DFT results

Calculations on Cl$_\text{i}$ in beta-SiC (charge +1) with GGA-PBEsol (remark: from a small supercell, whose images affect the defect strongly) yield a d(Cl–Si) for the 2nd–3rd nearest Si atoms of 2.39 Å and a bond-stretching force constant between chlorine and each of its 2nd to 3rd closest silicon atoms of 5.5 eV/Å².